{"compound": "Rb3Cr(OH)6", "space_group": "R-3c, rhombohedral", "method": "r2SCAN+U", "density-of-states mass of conduction electrons [m_0]": 0.54, "effective density of states for electrons at room temperature [cm^-3]": 9.9e+18, "separation between the lowest conduction band and the next one of the same spin [eV]": 0.88, "DOS effective mass m*_DOS (holes) [m_0]": 31, "hole effective density of states (Nv) at room temperature [cm^-3]": 4.4e+21, "separation of the two highest valence bands in the VBM spin channel [eV]": 0.00}